DFT results

Ti2V2Si3Ge (Pm), -1% uniaxial strain along [010] by r2SCAN meta-GGA → DOS near E_F (about ±0.2 eV) 0.628 states/eV per atom, strain energy per atom 0.873 meV per atom, σ (uniaxial, tension positive) -1.980 GPa
ordered MnP0.5As0.5 (Pmc21, no. 26), under biaxial strain of +1.5% in the (001) plane by LAK → DOS near E_F (about ±0.2 eV) 0.623 states/eV per atom, spin polarization ratio near the Fermi energy -25.57 %, largest local spin magnetic moment μ_spin 2.806 μB
ScGaN2 (P4/mmm), on the lattice of ScInN2 by DFT (PBEsol) (remark: doubtful) → DOS near E_F (about ±0.2 eV) 0.065 states/eV per atom
1T-TiSe2 (P-3m1), +2% biaxial strain in the (0001) plane, other dimensions held by rev-vdW-DF2 (remark: doubtful: the average over energy may be far from the value at the Fermi level itself, and can even change the other way) → DOS near E_F (about ±0.2 eV) 0.341 states/eV per atom
Cs2AgPBr6 (P4/mmm, no. 123), in the unit cell of Cs2AuPBr6 by r2SCAN meta-GGA → DOS near E_F (about ±0.2 eV) 0.140 states/eV per atom
CuBiOTe (P4/nmm), +2% biaxial strain in the (100) plane by DFT (PBEsol) (remark: doubtful) → DOS near E_F (about ±0.2 eV) 0.114 states/eV per atom
CoNiSi4 (R-3m, no. 166), +1.5% axial strain along [0001] at fixed cross-section by DFT (PBE) → DOS near E_F (about ±0.2 eV) 0.186 states/eV per atom
Mg2Ni3P (R-3m), +1% uniaxial strain along [0001] by PW91 → DOS near E_F (about ±0.2 eV) 0.518 states/eV per atom
Ti4AlC2Sn (P-6m2, no. 187), +4.5% shear, axes [11-20] and [0001] by DFT (PBE) → DOS near E_F (about ±0.2 eV) 0.368 states/eV per atom, strain energy per atom 9.427 meV per atom, τ 4.530 GPa
ordered Ga0.5In0.5As0.5Sb0.5 (R3m, no. 160) by DFT (PBEsol) → DOS near E_F (about ±0.2 eV) 0.115 states/eV per atom
delta-AuSn (P63/mmc, no. 194), +2% [11-20] uniaxial strain by LAK → DOS near E_F (about ±0.2 eV) 0.337 states/eV per atom, mean magnitude of the group velocity on the Fermi surface 11.44 10⁵ m/s, σ (uniaxial, tension positive) 0.582 GPa
TiNiSi4 (R-3m, no. 166), -4.5% [1-100] uniaxial strain by DFT (PBEsol) → DOS near E_F (about ±0.2 eV) 0.339 states/eV per atom, strain energy per atom 14.20 meV per atom, σ (uniaxial, tension positive) -6.686 GPa